DFT results

Ga-Zn-O in the amorphous phase (Ga:Zn at. ratio 1:2), Ga atom (neighbours O at 1.86, 1.88 and 1.95 Å; nearest metal Zn at 2.93 Å; 1.71 Å from the defect) with the most spin in its sphere at an O vacancy with one H 2.1 Å away (charge 0; as H on metal; the missing O was bonded to 1 Ga and 3 Zn; the metals nearest to the vacant site are Ga at 1.7 Å, Zn at 2.1 Å, Zn at 2.4 Å, Zn at 2.4 Å and Zn at 3.3 Å) by LAK on r²SCAN geometries (remark: not checked against measurements; a learned potential made the glass; it may ionize in a larger cell; the isotropic part lacks core polarization; this form is never the stable one in HSE06) → isotropic ⁶⁹Ga hyperfine coupling 2978 MHz, principal ⁶⁹Ga hyperfine value (smallest in size) 2910 MHz, principal ⁶⁹Ga hyperfine value (middle in size) 2913 MHz, principal ⁶⁹Ga hyperfine value (largest in size) 3110 MHz
a-In–Ga–Zn–O with cation ratio In:Ga:Zn = 1:4:1, Ga atom (neighbours O at 1.84, 1.86 and 1.86 Å; nearest metal Ga at 2.66 Å; 1.75 Å from the defect) with the most spin in its sphere at an O vacancy with one H 3.0 Å away (charge 0; as a hydroxyl; the missing O was bonded to 1 In and 2 Ga; the metals nearest to the vacant site are Ga at 1.4 Å, In at 1.7 Å, Ga at 1.7 Å, Ga at 3.3 Å and Ga at 3.4 Å) by r2SCAN (remark: not checked against measurements; a learned potential made the glass; it may ionize in a larger cell; this method's Ga and In couplings were 30 to 70% too small in two measured radicals; the isotropic part lacks core polarization) → isotropic ⁶⁹Ga hyperfine coupling 1761 MHz, principal ⁶⁹Ga hyperfine value (smallest in size) 1716 MHz, principal ⁶⁹Ga hyperfine value (middle in size) 1717 MHz, principal ⁶⁹Ga hyperfine value (largest in size) 1851 MHz
a-In–Ga–Zn–O with cation ratio In:Ga:Zn = 2:3:1, Ga atom (neighbours O at 1.80, 1.85 and 1.93 Å; nearest metal In at 2.99 Å; 1.68 Å from the defect) with the most spin in its sphere at an O vacancy with one H 2.3 Å away (charge 0; as H on metal; the missing O was bonded to 2 In and 1 Ga; the metals nearest to the vacant site are Ga at 1.7 Å, In at 1.8 Å, In at 2.5 Å, Ga at 2.9 Å and Zn at 3.1 Å) by LAK on r²SCAN geometries (remark: not checked against measurements; a learned potential made the glass; the isotropic part lacks core polarization; this form is never the stable one in HSE06) → isotropic ⁶⁹Ga hyperfine coupling 927 MHz, principal ⁶⁹Ga hyperfine value (smallest in size) 877 MHz, principal ⁶⁹Ga hyperfine value (middle in size) 880 MHz, principal ⁶⁹Ga hyperfine value (largest in size) 1023 MHz
amorphous InGaZnO4 (cooled at 270 K/ps), Ga atom (neighbours O at 1.89, 1.89 and 1.94 Å; nearest metal In at 2.99 Å; 1.88 Å from the defect) with the most spin in its sphere at an O vacancy holding one H (charge 0; as H on metal; the missing O was bonded to 2 In and 1 Ga; nearest metals Ga at 1.9 Å, In at 2.3 Å, Zn at 2.7 Å, In at 2.7 Å and In at 3.6 Å) by HSE06 on r²SCAN geometries (remark: not checked against measurements; a learned potential made the glass; it may ionize in a larger cell; this method's Ga and In couplings were 30 to 70% too small in two measured radicals; the isotropic part lacks core polarization; this form is never the stable one in HSE06) → isotropic ⁶⁹Ga hyperfine coupling 4215 MHz, principal ⁶⁹Ga hyperfine value (smallest in size) 4134 MHz, principal ⁶⁹Ga hyperfine value (middle in size) 4135 MHz, principal ⁶⁹Ga hyperfine value (largest in size) 4377 MHz
amorphous Ga-Zn oxide (Ga:Zn = 2:1), Ga atom (neighbours O at 1.81, 1.88, 1.88 and 1.89 Å; nearest metal Ga at 2.88 Å; 2.05 Å from the defect) at an O vacancy (charge +1; the missing O was bonded to 2 Ga and 2 Zn; nearest metals Zn at 1.8 Å, Zn at 1.8 Å, Ga at 2.1 Å, Ga at 2.4 Å and Ga at 3.5 Å) by HSE06 on r²SCAN geometries (remark: not checked against measurements; a learned potential made the glass; this method's Ga and In couplings were 30 to 70% too small in two measured radicals; the isotropic part lacks core polarization; this form is never the stable one in HSE06) → isotropic ⁶⁹Ga hyperfine coupling 54.0 MHz, principal ⁶⁹Ga hyperfine value (smallest in size) 48.7 MHz, principal ⁶⁹Ga hyperfine value (middle in size) 50.3 MHz, principal ⁶⁹Ga hyperfine value (largest in size) 62.8 MHz
In-Ga-O in the amorphous phase (In:Ga at. ratio 1:2), Ga atom (neighbours O at 1.81, 1.85, 1.98 and 1.98 Å; nearest metal In at 2.90 Å; 4.48 Å from the defect) at an O vacancy holding one H (charge 0; as H on metal; the missing O was bonded to 1 In and 2 Ga; nearest metals Ga at 1.7 Å, Ga at 1.9 Å, Ga at 3.0 Å, Ga at 3.2 Å and In at 3.3 Å) by HSE06 on r²SCAN geometries (remark: not checked against measurements; a learned potential made the glass; it may ionize in a larger cell; this method's Ga and In couplings were 30 to 70% too small in two measured radicals; the isotropic part lacks core polarization; this form is never the stable one in HSE06) → isotropic ⁶⁹Ga hyperfine coupling 1079 MHz, principal ⁶⁹Ga hyperfine value (smallest in size) 1034 MHz, principal ⁶⁹Ga hyperfine value (middle in size) 1036 MHz, principal ⁶⁹Ga hyperfine value (largest in size) 1168 MHz
In-Ga-O in the amorphous phase (In:Ga at. ratio 1:5), Ga atom (neighbours O at 1.85, 1.91, 1.92, 1.93 and 2.11 Å; nearest metal Ga at 2.82 Å; 4.23 Å from the defect) at an O vacancy (charge +1; the missing O was bonded to 1 In and 2 Ga; nearest metals In at 2.1 Å, Ga at 2.2 Å, Ga at 2.4 Å, Ga at 2.8 Å and Ga at 2.8 Å) by HSE06 on r²SCAN geometries (remark: not checked against measurements; a learned potential made the glass; this method's Ga and In couplings were 30 to 70% too small in two measured radicals; the isotropic part lacks core polarization; this form is never the stable one in HSE06) → isotropic ⁶⁹Ga hyperfine coupling 46.6 MHz, principal ⁶⁹Ga hyperfine value (smallest in size) 44.9 MHz, principal ⁶⁹Ga hyperfine value (middle in size) 45.2 MHz, principal ⁶⁹Ga hyperfine value (largest in size) 49.7 MHz
Ga-Zn-O in the amorphous phase (Ga:Zn at. ratio 1:1), Ga atom (neighbours O at 1.81, 1.86, 1.87 and 1.92 Å; nearest metal Ga at 3.04 Å; 4.73 Å from the defect) at an O vacancy holding one H (charge 0; as H on metal; the missing O was bonded to 1 Ga and 3 Zn; nearest metals Zn at 1.8 Å, Zn at 1.9 Å, Ga at 1.9 Å, Ga at 2.9 Å and Zn at 3.0 Å) by r2SCAN (remark: not checked against measurements; a learned potential made the glass; it may ionize in a larger cell; this method's Ga and In couplings were 30 to 70% too small in two measured radicals; the isotropic part lacks core polarization; this form is never the stable one in HSE06) → isotropic ⁶⁹Ga hyperfine coupling 141 MHz, principal ⁶⁹Ga hyperfine value (smallest in size) 139 MHz, principal ⁶⁹Ga hyperfine value (middle in size) 140 MHz, principal ⁶⁹Ga hyperfine value (largest in size) 145 MHz